First-principles data

Task: estimate the MGGAC result for a (100) film of W5Mo4 (roughly 9 Å in thickness, outermost W sites occupied by Ta).
Answer: work function Φ 4.20 eV

Q: What does DFT (PBEsol) give for the (010) face of Ba2Se3 [P-1] (9.8 Å thick film)?
A: The ionization energy is 3.77 eV.

Task: estimate the r2SCAN meta-GGA result for neutral Au(Sr) in Sr2AuSb [P4/mmm] (32 atoms per supercell).
Answer: mean outward relaxation of the nearest neighbours around the defect -0.084 Å and maximum atomic displacement in the host lattice 0.448 Å

Task: estimate the Stillinger-Weber (force field) result for Cd3Zn3Te4Se2 [Cm].
Answer: volume per atom 29.0 Å³ per atom